Calculations on a short-circuited Ru(0001)/HfO2(111)/Ru(0001) capacitor with a polar Pca2_1 film (6 cation planes thick, hcp Ru strained to fit the film, abrupt single-domain model, polarization counted from cubic fluorite, with 1 O added for each outermost cation at its top interface, polarized away from the top interface) with RPBE on r²SCAN+rVV10 geometries (remark: the same calculation in HSE06 missed its lab check) yield an electron barrier (interface that the polarization points away from) of 2.73 eV, an electron barrier (interface that the polarization points toward) of 2.15 eV, a hole barrier (interface that the polarization points away from) of 1.74 eV and a hole barrier (interface that the polarization points toward) of 2.33 eV.
With RPBE on r²SCAN+rVV10 geometries, we obtain for a shorted capacitor of wurtzite Ga0.67Sc0.33N (0001) between B-ended TiB2(0001) electrodes (8 cation planes thick, ordered alloy with zigzag chains of the rarer cation, AlB2-type TiB2 strained to fit the film, single domain) (remark: the same calculation in HSE06 missed its lab check; the electrode is strained by up to 5.3%; an electrode reconstructed; an interface reacted) an electron barrier (interface that the polarization points away from) of 1.53 eV, an electron barrier (interface that the polarization points toward) of 2.41 eV, a hole barrier (interface that the polarization points away from) of 1.63 eV and a hole barrier (interface that the polarization points toward) of 0.76 eV.
Calculations on a shorted capacitor of tetragonal (P4mm) BaTiO3 (001) between Cr(001) electrodes (16 cation planes thick, ending in TiO2 below and BaO above, bcc Cr strained to fit the film, abrupt single-domain model, polarized away from the top interface, reached by spontaneous reversal from the opposite polarity) with PBEsol on r²SCAN+rVV10 geometries (remark: the same calculation in HSE06 missed its lab check; carriers spilled into the film in r2SCAN+rVV10, so barriers and fields reflect a pinned band edge, not the interface; electrons in the film probably pin an interface's barrier) yield an electron barrier (interface that the polarization points away from) of -0.52 eV, an electron barrier (interface that the polarization points toward) of 0.01 eV, a hole barrier (interface that the polarization points away from) of 2.35 eV and a hole barrier (interface that the polarization points toward) of 1.82 eV.
With RPBE on r²SCAN+rVV10 geometries, we obtain for the Ru(0001)/w-AlN(0001)/Ru(0001) junction in short circuit (8 cation planes thick, hcp Ru strained to fit the film, abrupt single-domain model, with 1 N added for each outermost cation at its top interface, polarized toward the top interface) (remark: the same calculation in HSE06 missed its lab check) an electron barrier (interface that the polarization points away from) of 2.69 eV, an electron barrier (interface that the polarization points toward) of 2.79 eV, a hole barrier (interface that the polarization points away from) of 1.65 eV and a hole barrier (interface that the polarization points toward) of 1.55 eV.
With LDA on r²SCAN+rVV10 geometries, we obtain for a shorted capacitor of polar (Pca21) ZrO2 (001) between W(110) electrodes (8 cation planes thick, bcc W strained to fit the film, abrupt single-domain model, polarization counted from cubic fluorite, with 1/2 N added for each outermost cation at its top interface, polarized away from the top interface) (remark: the same calculation in HSE06 missed its lab check) an electron barrier (interface that the polarization points away from) of 1.19 eV, an electron barrier (interface that the polarization points toward) of 1.56 eV, a hole barrier (interface that the polarization points away from) of 2.62 eV and a hole barrier (interface that the polarization points toward) of 2.26 eV.
With r²SCAN+rVV10, we obtain for a short-circuited W(110)/HfO2(001)/W(110) capacitor with a polar Pca2_1 film (8 cation planes thick, bcc W strained to fit the film, abrupt single-domain model, polarization counted from cubic fluorite, with 1/2 O removed for each outermost cation at its top interface, polarized away from the top interface) (remark: the same calculation in HSE06 missed its lab check) an electron barrier (interface that the polarization points away from) of 1.85 eV, an electron barrier (interface that the polarization points toward) of 2.40 eV, a hole barrier (interface that the polarization points away from) of 3.14 eV and a hole barrier (interface that the polarization points toward) of 2.59 eV.
With PBEsol with a finer k-mesh on r²SCAN+rVV10 geometries, we obtain for a wurtzite AlN(0001) film sandwiched between Ti-terminated TiN(111) electrodes under short-circuit conditions (8 cation planes thick, rock-salt TiN strained to fit the film, abrupt single-domain model, with 1 N added for each outermost cation at its top interface, polarized toward the top interface) (remark: the same calculation in HSE06 missed its lab check) an electron barrier (interface that the polarization points away from) of 1.87 eV, an electron barrier (interface that the polarization points toward) of 2.72 eV, a hole barrier (interface that the polarization points away from) of 2.37 eV and a hole barrier (interface that the polarization points toward) of 1.53 eV.
Calculations on a shorted capacitor of tetragonal (P4mm) PbZr0.5Ti0.5O3 (001) between V(001) electrodes (17 cation planes thick, ending in (Zr,Ti)O2, ordered alloy, bcc V strained to fit the film, abrupt single-domain model) with LDA on r²SCAN+rVV10 geometries (remark: the same calculation in HSE06 missed its lab check; the electrode is strained by up to 5.3%; carriers spilled into the film in r2SCAN+rVV10, so barriers and fields reflect a pinned band edge, not the interface; electrons in the film probably pin an interface's barrier) yield an electron barrier (interface that the polarization points away from) of 0.04 eV, an electron barrier (interface that the polarization points toward) of -0.19 eV, a hole barrier (interface that the polarization points away from) of 2.29 eV and a hole barrier (interface that the polarization points toward) of 2.52 eV.
With RPBE on r²SCAN+rVV10 geometries, we obtain for a shorted capacitor of polar (Pca21) ZrO2 (111) between Re(0001) electrodes (6 cation planes thick, hcp Re strained to fit the film, abrupt single-domain model, polarization counted from cubic fluorite) (remark: the same calculation in HSE06 missed its lab check) an electron barrier (interface that the polarization points away from) of 1.22 eV, an electron barrier (interface that the polarization points toward) of 1.04 eV, a hole barrier (interface that the polarization points away from) of 2.70 eV and a hole barrier (interface that the polarization points toward) of 2.88 eV.
Calculations on a short-circuited W(110)/Hf0.5Zr0.5O2(001)/W(110) capacitor with a polar Pca2_1 film (8 cation layers thick, ordered alloy, bcc W strained to match the film, abrupt single-domain model, polarization referenced to cubic fluorite, top interface with all outermost cations replaced by Sc and 1/2 O removed per outermost cation, polarization pointing toward that interface) with TASK on r²SCAN+rVV10 geometries (remark: the same calculation in HSE06 missed its lab check; the film became distorted at an interface) yield an electron barrier (interface that the polarization points away from) of 1.70 eV, an electron barrier (interface that the polarization points toward) of 1.02 eV, a hole barrier (interface that the polarization points away from) of 3.63 eV and a hole barrier (interface that the polarization points toward) of 4.31 eV.
Calculations on a short-circuited HfN(111)/Hf0.5Zr0.5O2(001)/HfN(111) capacitor with a polar Pca2_1 film and Hf-terminated electrodes (single-domain ordered-alloy slab with 8 cation planes, rock-salt-structured HfN strained to match it, abrupt contacts, P = 0 for cubic fluorite) with PBEsol on r²SCAN+rVV10 geometries (remark: the same calculation in HSE06 missed its lab check; the electrode is strained by up to 5.3%; the film became distorted at an interface) yield an electron barrier (interface that the polarization points toward) of 0.32 eV.